Simulation summary

B2GP-PLYP-D3(BJ)//ωB97X-D3(BJ) gives the gas-phase ion-pair formation e⁻ + ZnMe(GeH3) → ZnMe⁺ + GeH3⁻ + e⁻ (remark: not checked against measurements) a thermodynamic threshold (T = 0 K) of 8.62 eV.
PBE0-D3(BJ)//ωB97X-D3(BJ) predicts that the appearance of H⁺ from gaseous Hf(O)H under electron impact (co-products: HfO + 2 e⁻) (remark: not checked against measurements) has a thermodynamic threshold (T = 0 K) of 15.96 eV.
ωB97M-V//ωB97X-D3(BJ) gives the gas-phase ion-pair formation e⁻ + SeCl(NMe2) → Se(NMe2)⁺ + Cl⁻ + e⁻ (remark: not checked against measurements) a thermodynamic threshold (T = 0 K) of 6.72 eV.
r²SCAN-D4//ωB97X-D3(BJ) gives gas-phase negative ion formation via e⁻ + CoCl(OH) → Co(OH) + Cl⁻ (remark: not checked against measurements) a thermodynamic threshold (T = 0 K) of 0.97 eV.
ωB97M-V//ωB97X-D3(BJ) predicts that the gas-phase ion-pair formation e⁻ + BEt2 → BEt⁺ (rearranged) + C2H5⁻ + e⁻ (remark: not checked against measurements) has a thermodynamic threshold (T = 0 K) of 11.76 eV.
r²SCAN-D4//ωB97X-D3(BJ) gives the polar dissociation of an isolated SnH2(NH2)2 molecule to SnH2(NH2)⁺ and NH2⁻ by electron impact (remark: not checked against measurements) a thermodynamic threshold (T = 0 K) of 9.37 eV.
B2GP-PLYP-D3(BJ)//ωB97X-D3(BJ) gives the gas-phase ion-pair formation e⁻ + SiMe2Br2 → SiMe2Br⁺ + Br⁻ + e⁻ (remark: not checked against measurements) a thermodynamic threshold (T = 0 K) of 7.52 eV.
ωB97M-V//ωB97X-D3(BJ) predicts that the gas-phase dissociative ionization e⁻ + MoCp2H → MoCpH⁺ + Cp + 2 e⁻ (remark: not checked against measurements) has a thermodynamic threshold (T = 0 K) of 11.26 eV.
PBE0-D3(BJ)//ωB97X-D3(BJ) predicts that the gas-phase dissociative electron attachment e⁻ + PtOBr2 → PtBr2⁻ + O (remark: not checked against measurements; a ground state's spin is unsure) has a thermodynamic threshold (T = 0 K) of -0.86 eV.
PBE0-D3(BJ)//ωB97X-D3(BJ) gives the gas-phase dissociative electron attachment e⁻ + SnMe3(CF3) → SnMe3 + CF3⁻ (remark: not checked against measurements) a thermodynamic threshold (T = 0 K) of 1.39 eV.
r²SCAN-D4//ωB97X-D3(BJ) gives the gas-phase dissociative ionization e⁻ + AlCl2(NiPr2) → AlCl2⁺ + NiPr2 + 2 e⁻ (remark: not checked against measurements) a thermodynamic threshold (T = 0 K) of 11.57 eV.
CCSD(T)//ωB97X-D3(BJ) gives e + TaH2F2 → F + TaH2F+ + 2e (dissociative ionization, gas phase) (remark: not checked against measurements) a thermodynamic threshold (T = 0 K) of 14.59 eV.
CCSD(T)//ωB97X-D3(BJ) predicts that gas-phase negative ion formation via e⁻ + AlHFCl → AlHF + Cl⁻ (remark: not checked against measurements) has a thermodynamic threshold (T = 0 K) of 1.58 eV.
r²SCAN-D4//ωB97X-D3(BJ) gives the gas-phase dissociative ionization e⁻ + Mo(MeCp)(CO)2(NO) → Mo(MeCp)(CO)(NO)⁺ + CO + 2 e⁻ (remark: not checked against measurements; the double hybrid and the other functionals disagree) a thermodynamic threshold (T = 0 K) of 9.41 eV.
r²SCAN-D4//ωB97X-D3(BJ) gives the gas-phase dissociative ionization e⁻ + Se(NEtMe)(OH) → Se(OH)⁺ + NEtMe + 2 e⁻ (remark: not checked against measurements) a thermodynamic threshold (T = 0 K) of 11.13 eV.
B2GP-PLYP-D3(BJ)//ωB97X-D3(BJ) gives the gas-phase dissociative ionization e⁻ + BH(OMe)2 → B(OMe)2⁺ + H + 2 e⁻ (remark: not checked against measurements) a thermodynamic threshold (T = 0 K) of 10.41 eV.